First-principles data

Calculations on Na3LiHf2S6 (space group C2/m) with HSE06 hybrid DFT yield a calculated E_gap of 2.99 eV.
Calculations on GaAlS3 (space group Pnma) with HSE06 hybrid DFT yield a calculated E_gap of 3.81 eV.
Calculations on F₆TiZn (space group R3̄) with HSE06 hybrid DFT yield a calculated E_gap of 6.55 eV.
With HSE06 hybrid DFT, we obtain for AlAsGaP (space group R3m) a calculated E_gap of 2.08 eV.
Calculations on Ag3BiSe4 (space group P21/c) with r2SCANh yield a calculated E_gap of 0.71 eV.
With GW (G₀W₀@r2SCAN), we obtain for GaNaTe₂ (space group I4/mcm) (start: r²SCAN) a calculated E_gap of 1.26 eV.
Calculations on O₇P₂Si (space group P6₃/m) with HSE06 hybrid DFT yield a calculated E_gap of 8.22 eV.
With PBE0, we obtain for CuF₄₈Sn₇Ti₈ (space group I4/mmm) a calculated E_gap of 3.11 eV.